| crystal | space group | theory | formation energy [eV/atom] | experiment |
|---|---|---|---|---|
| Ba5Nb4O15 | P-3m1 | HSEsol | -3.12 | - |
| Ni$_4$DyP$_2$ | P4$_2$/mnm | DFT-r2SCAN | -0.87 | - |
| Pb$_3$Au$_4$ | Cmcm | DFT-r2SCAN | -0.07 | - |
| AlPdTm | Pnma | DFT-r2SCAN | -0.95 | - |
| tetragonal diplatinum silicide | - | DFT-PBEsol | -0.75 | formation enthalpy -213 kJ/mol (298 K) |
| ErAl3(BO3)4 | R32 | DFT-r2SCAN | -3.09 | - |
| Hf$_3$Sc$_2$N$_4$ | C2/m | DFT-r2SCAN | -1.84 | - |
| cubic Laves phase Pt$_2$Ca | - | DFT-r2SCAN | -1.02 | - |
| TiGe$_2$O$_6$ | C2/c | r2SCAN+U | -2.33 | - |
| ScInS3 | Cmc21 | DFT-r2SCAN | -1.44 | - |
| Zn$_2$MgP$_2$ | P$\bar{3}$m1 | r2SCAN+rVV10 | -0.48 | - |
| Nb$_2$Sr$_4$O$_9$ | P2$_1$/c | HSEsol | -3.08 | - |
| Cd3ZnTe4 | P-43m | HSEsol | -0.55 | - |
| MnK$_2$Se$_2$ | Ibam | DFT-r2SCAN | -1.30 | - |
| Co$_3$Mg$_2$Si | R$\bar{3}$m | DFT-r2SCAN | -0.20 | - |
| CrAlCa$_2$O$_5$ | Ima2 | r2SCAN+U | -3.11 | - |